First-principles data

Q: What does r²SCAN give for SrPt₂InSi in No. 129?
A: The unscreened plasma energy of free electrons is 4.89 eV, the least unscreened plasma energy over polarisations is 4.35 eV, the lowest plasmon is 13.70 eV, the plasmonic quality −ε1/ε2 at 633 nm is 0.75, the sunlight absorbed by an opaque piece is 34 % and the daylight through a 10 nm film is 37 %.

Q: What does r²SCAN give for Zr₃Ti₄ in No. 176?
A: The unscreened plasma energy of free electrons is 2.28 eV, the least unscreened plasma energy over polarisations is 2.10 eV, the lowest plasmon is 9.45 eV, the plasmonic quality −ε1/ε2 at 633 nm is 0.07, the sunlight absorbed by an opaque piece is 37 % and the daylight through a 10 nm film is 17 %.

Q: What does r²SCAN give for Nb5CrRu4 in P4/mmm?
A: The unscreened plasma energy of free electrons is 4.25 eV, the least unscreened plasma energy over polarisations is 2.97 eV, the lowest plasmon is 11.05 eV, the sunlight absorbed by an opaque piece is 38 %, the daylight through a 10 nm film is 13 % and the width of hyperbolic range is 0.00 eV.

Task: estimate the r²SCAN result for La₃CO₂ in No. 70.
Answer: unscreened plasma energy of free electrons 3.94 eV, least unscreened plasma energy over polarisations 3.70 eV, lowest plasmon 11.84 eV, sunlight absorbed by an opaque piece 61 %, daylight through a 10 nm film 66 % and width of hyperbolic range 0.00 eV

Q: What does r²SCAN give for BaAu₂Zn₅ in No. 71?
A: The unscreened plasma energy of free electrons is 5.42 eV, the least unscreened plasma energy over polarisations is 4.79 eV, the lowest plasmon is 10.79 eV, the plasmonic quality −ε1/ε2 at 633 nm is 0.73, the sunlight absorbed by an opaque piece is 27 % and the daylight through a 10 nm film is 22 %.

Q: What does r²SCAN give for LuZnSn2 in P4/nmm?
A: The unscreened plasma energy of free electrons is 5.57 eV, the least unscreened plasma energy over polarisations is 4.40 eV, the lowest plasmon is 14.38 eV, the sunlight absorbed by an opaque piece is 37 %, the daylight through a 10 nm film is 15 % and the width of hyperbolic range is 0.00 eV.

Q: What does r²SCAN give for SrCaGa3 in Cmcm?
A: The unscreened plasma energy of free electrons is 3.16 eV, the least unscreened plasma energy over polarisations is 2.15 eV, the lowest plasmon is 11.82 eV, the plasmonic quality −ε1/ε2 at 633 nm is 0.07, the sunlight absorbed by an opaque piece is 51 % and the daylight through a 10 nm film is 33 %.

Task: estimate the r²SCAN result for LaNiRhSnP in P4/nmm.
Answer: unscreened plasma energy of free electrons 3.53 eV, lowest plasmon 15.39 eV, sunlight absorbed by an opaque piece 49 %, daylight through a 10 nm film 27 %, width of hyperbolic range 0.00 eV and mean interband ε2 from 800 to 2500 nm 23

Q: What does r²SCAN give for Sr₃Mg₇Ag₂ in No. 166?
A: The unscreened plasma energy of free electrons is 4.22 eV, the least unscreened plasma energy over polarisations is 3.86 eV, the lowest plasmon is 9.25 eV, the plasmonic quality −ε1/ε2 at 633 nm is 1.9, the sunlight absorbed by an opaque piece is 22 % and the daylight through a 10 nm film is 46 %.

Task: estimate the r²SCAN result for Sc₃IrIn₂ in No. 65.
Answer: unscreened plasma energy of free electrons 2.83 eV, least unscreened plasma energy over polarisations 2.12 eV, lowest plasmon 13.05 eV, sunlight absorbed by an opaque piece 45 %, daylight through a 10 nm film 26 % and width of hyperbolic range 0.00 eV

Q: What does r2SCAN+rVV10 give for Ba₂CuAu₃Sb₄ in No. 115?
A: The unscreened plasma energy of free electrons is 4.17 eV, the least unscreened plasma energy over polarisations is 2.39 eV, the lowest plasmon is 11.45 eV, the sunlight absorbed by an opaque piece is 48 %, the daylight through a 10 nm film is 27 % and the width of hyperbolic range is 0.00 eV.

Q: What does r²SCAN give for Y₂Rh₅ZnGa₂ in No. 127?
A: The unscreened plasma energy of free electrons is 3.86 eV, the least unscreened plasma energy over polarisations is 3.20 eV, the lowest plasmon is 12.31 eV, the plasmonic quality −ε1/ε2 at 633 nm is 0.22, the sunlight absorbed by an opaque piece is 43 % and the daylight through a 10 nm film is 27 %.

Task: estimate the r²SCAN result for NbMoMn4 in F-43m.
Answer: unscreened plasma energy of free electrons 1.70 eV, lowest plasmon 9.44 eV, sunlight absorbed by an opaque piece 40 %, daylight through a 10 nm film 16 % and mean interband ε2 from 800 to 2500 nm 47

Task: estimate the r²SCAN result for CaAu₂ZnGa in No. 119.
Answer: unscreened plasma energy of free electrons 6.33 eV, least unscreened plasma energy over polarisations 5.50 eV, lowest plasmon 11.10 eV, plasmonic quality −ε1/ε2 at 633 nm 1.2, sunlight absorbed by an opaque piece 25 % and daylight through a 10 nm film 31 %

Task: estimate the r²SCAN result for BaMg₅In₂ in No. 71.
Answer: unscreened plasma energy of free electrons 4.22 eV, least unscreened plasma energy over polarisations 4.04 eV, lowest plasmon 10.30 eV, plasmonic quality −ε1/ε2 at 633 nm 0.31, sunlight absorbed by an opaque piece 37 % and daylight through a 10 nm film 18 %

Q: What does r²SCAN give for TiVCo2 in P4/mmm?
A: The unscreened plasma energy of free electrons is 3.69 eV, the least unscreened plasma energy over polarisations is 3.64 eV, the lowest plasmon is 16.04 eV, the sunlight absorbed by an opaque piece is 46 %, the daylight through a 10 nm film is 17 % and the width of hyperbolic range is 0.00 eV.

Q: What does r²SCAN give for La₃Al in No. 59?
A: The unscreened plasma energy of free electrons is 3.34 eV, the least unscreened plasma energy over polarisations is 2.90 eV, the lowest plasmon is 11.19 eV, the plasmonic quality −ε1/ε2 at 633 nm is 0.29, the sunlight absorbed by an opaque piece is 34 % and the daylight through a 10 nm film is 16 %.

Q: What does r²SCAN give for delta′-LiAl₃ in No. 221?
A: The unscreened plasma energy of free electrons is 8.83 eV, the lowest plasmon is 14.78 eV, the plasmonic quality −ε1/ε2 at 633 nm is 0.61, the sunlight absorbed by an opaque piece is 21 %, the daylight through a 10 nm film is 9 % and the mean interband ε2 from 800 to 2500 nm is 40.

Task: estimate the r²SCAN result for NiPd2AuAl4 in R-3m.
Answer: unscreened plasma energy of free electrons 7.62 eV, least unscreened plasma energy over polarisations 7.52 eV, lowest plasmon 17.75 eV, sunlight absorbed by an opaque piece 32 %, daylight through a 10 nm film 32 % and width of hyperbolic range 0.00 eV

Task: estimate the r²SCAN result for Ca8Cu3In4N5 in Immm.
Answer: unscreened plasma energy of free electrons 2.70 eV, least unscreened plasma energy over polarisations 0.78 eV, lowest plasmon 0.93 eV, width of clear window above plasmon 0.00 eV, sunlight absorbed by an opaque piece 54 % and daylight through a 10 nm film 30 %

Q: What does r²SCAN give for AgIn₂Sn in No. 123?
A: The unscreened plasma energy of free electrons is 8.53 eV, the least unscreened plasma energy over polarisations is 7.82 eV, the lowest plasmon is 11.81 eV, the plasmonic quality −ε1/ε2 at 633 nm is 2.3, the sunlight absorbed by an opaque piece is 12 % and the daylight through a 10 nm film is 15 %.

Q: What does r²SCAN give for SrMg2Pd2 in I4/mmm?
A: The unscreened plasma energy of free electrons is 5.30 eV, the least unscreened plasma energy over polarisations is 5.08 eV, the lowest plasmon is 6.59 eV, the plasmonic quality −ε1/ε2 at 633 nm is 1.0, the sunlight absorbed by an opaque piece is 32 % and the daylight through a 10 nm film is 40 %.

Task: estimate the r²SCAN result for NbFeCoIn in No. 216.
Answer: unscreened plasma energy of free electrons 3.38 eV, lowest plasmon 14.71 eV, sunlight absorbed by an opaque piece 45 %, daylight through a 10 nm film 20 % and mean interband ε2 from 800 to 2500 nm 25

Q: What does r²SCAN give for Ni₃Zn₂Sn₂ in No. 160?
A: The unscreened plasma energy of free electrons is 5.92 eV, the least unscreened plasma energy over polarisations is 5.23 eV, the lowest plasmon is 14.47 eV, the plasmonic quality −ε1/ε2 at 633 nm is 0.15, the sunlight absorbed by an opaque piece is 39 % and the daylight through a 10 nm film is 37 %.